Simulation summary

SCAN predicts that trigonal Hf2Ta3WC6 in P-3m1 (remark: doubtful: it includes the strain energy of another functional's geometry) has a ΔEf of -0.65 eV per atom.
r2SCAN+SOC gives trigonal SrMgAu2Ga2 in P-3m1 a ΔEf of -0.66 eV per atom.
r²SCAN predicts that trigonal Mg3CoMn6O16 in P3m1 (remark: not the ground state; doubtful) has a me* of 2.09 m₀.
rVV10 gives trigonal Zr2C in P-31m a density of states within about 0.2 eV of the Fermi energy of 1.042 states/eV per atom.